Simulation summary

r²SCAN+rVV10 + harmonic transition-state theory on rescaled r²SCAN geometries and vibrations gives interstitial C (C_{i}) diffusion in VSi2 (space group #180) (highest-D direction, (001) in-plane, exposed to CH4 and H2 each at 1 bar, Henrian behavior and no compound precipitation assumed) (remark: not checked against measurements; reaching this path from the most stable site may cost more) a common logarithm of the permeability coefficient in atoms per metre per second at 100 °C of -37.2, a common logarithm of the permeability coefficient in atoms per metre per second at 400 °C of -8.5 and a common logarithm of the permeability coefficient in atoms per metre per second at 800 °C of 5.1.